First-principles data

According to SevenNet-0 (machine-learned potential), NaLaSn2O6 (Amm2) (remark: without LO-TO splitting) has a top zone-centre optical mode of 746 cm^-1. According to LDA, ordered Mg0.5Zn0.5Se (P3m1) has an atomic volume of 24.0 Å³/atom. According to GGA-PBE, MnCu2 (Pnma) (+3% uniaxial strain along [100]) has an atomic volume of 12.7 Å³/atom. At the LDA level, SnS (R3m) (remark: without LO-TO splitting) shows a top zone-centre optical mode of 69 cm^-1.